Calculated properties

1. vacuum-separated Hf0.5Zr0.5O2 (-101) slab containing 5 cation layers and constructed from the monoclinic structure (space group P21/c), Hf and Zr in alternate planes, bare: r2SCAN+rVV10 (remark: not checked against measurements) mean d(M–O_2c) on the lower-E_vac face 2.02 angstrom, ⟨q_Bader⟩ of O bound to 2 cations at the lower-E_vac surface -1.27 e, mean d(M–O_3c) on the lower-E_vac face 2.12 angstrom, ⟨q_Bader⟩ of O bound to 3 cations at the lower-E_vac surface -1.30 e